| crystal | space group | system | theory | remark | result |
|---|---|---|---|---|---|
| monoclinic HfO2 | P21/c | Nb on Hf's site next to Zr on Hf's site, charge 0, spin 1/2, about C1 symmetry, nucleus: O with 1 Nb at 2.04 Å, 1 Zr at 2.04 Å and 1 Hf at 2.14 Å, 2.04 Å from the atom with the most spin | DFT-HSE06 | the sign means little, as η is near 1 | C_Q(¹⁷O) -1.39 MHz; EFG asymmetry (V_xx − V_yy)/V_zz 0.95 |
| hafnon (HfSiO4) | - | V_O–La_Hf, charge -2, spin 1/2, about Cs symmetry, nucleus: O with 1 Si at 1.62 Å, 1 Hf at 2.08 Å and 1 La at 2.48 Å, 5.16 Å from the atom with the most spin, mean of 2 alike | r2SCAN on HSE06 geometries | - | C_Q(¹⁷O) -3.78 MHz; spin density integrated over the atom's Voronoi cell 0.027 electrons |
| cubic Y2O3 | - | V_O–Si_Y, charge +2, spin 1/2, on the Y site with 6 O at a mean 2.28 Å, about C1 symmetry, nucleus: O with 4 Y at 2.19 to 2.34 Å, 2.19 Å from the atom with the most spin | PBEsol on HSE06 geometries | the sign means little, as η is near 1 | C_Q(¹⁷O) -0.71 MHz |
| argutite (GeO2) | - | V_Ge–Sb_Ge, charge -2, spin 1/2, about C1 symmetry, nucleus: O with 3 Ge at 1.88 to 1.93 Å, 2.47 Å from the atom with the most spin | r2SCAN on HSE06 geometries | - | C_Q(¹⁷O) 6.51 MHz; spin density integrated over the atom's Voronoi cell 0.090 electrons |